Simulation summary

Calculations on a Si atom (bonded to 3 O at 1.63 to 1.65 Å and 1 Si at 2.53 Å; 1.3 Å from the defect's centre; 4.6 Å into the amorphous SiO2 from the interface) at an O vacancy (charge 0; 5.6 Å into the amorphous SiO2 from the interface) in a stack of model structure 3 for the SiO2-on-Si(001) system with HSE06 ΔSCF (remark: atoms' shifts narrowly missed their lab check; one small model of the interface; the frozen core made Si's shifts 12% too large in test molecules) yield a Si 2p BE shift vs. the same atom without the defect of -0.59 eV.